Simulation summary

monoclinic InCu<sub>7</sub>O<sub>4</sub> [No. 10], P = 8 GPa / DFT-PBEsol (remark: doubtful) / longest distance from O to its first shell of neighbours 1.859 Å / change in volume -11.61 %
triclinic CdHg<sub>5</sub>Te<sub>6</sub> [No. 1] / DFT-PBEsol / mean electron mass 0.41 m_e
tetragonal La<sub>2</sub>FeAlO<sub>6</sub> [No. 123] / WC / density of states within about 0.2 eV of the Fermi level 0.254 states/eV per atom / spin polarisation near the Fermi level -57.38 %
orthorhombic Ga<sub>2</sub>AlP<sub>3</sub> [No. 44], with the lattice vectors of Ga<sub>2</sub>AlAs<sub>3</sub> / DFT-PBE / bulk modulus 42 GPa
zinc-blende AlSb, +1.2% (111) biaxial strain / DFT-PBE / hole mass (harmonic mean over directions) 0.157 m_e / energy relative to the unstrained cell 2.760 meV/atom / mean in-plane stress, positive in tension 1.274 GPa; vs observed: unstrained AlSb (F-43m): hole mass = 0.4 m_e (mean value)
monoclinic MnNbSi<sub>2</sub> [No. 4] / DFT-PBE / theoretical band gap 0.00 eV
orthorhombic Cd<sub>2</sub>Zn<sub>3</sub>SeTe<sub>4</sub> [No. 44] / DFT (LDA) / energy of formation -0.40 eV/atom
tetragonal SrPbRu<sub>2</sub>O<sub>6</sub> [No. 121], +0.5% (001) biaxial strain / DFT-PBE / lattice constant a 5.596 Å / lattice constant c 8.035 Å / density 7.826 g/cm³ / mean distance to the nearest neighbour 2.123 Å / shortest distance from Sr to its first shell of neighbours 2.576 Å / longest distance from Sr to its first shell of neighbours 2.798 Å